Ba2PdPtAu6 (space group C2/m) | r²SCAN | ρλ along the worst axis 35.3 ×10⁻¹⁶ Ω m²
Li5ScO4 (lithium scandium oxide) (space group #10) | r²SCAN | mean net atomic charge of Li from Bader analysis 0.87 e | mean net atomic charge of Sc from Bader analysis 2.03 e | mean net atomic charge of O from Bader analysis -1.60 e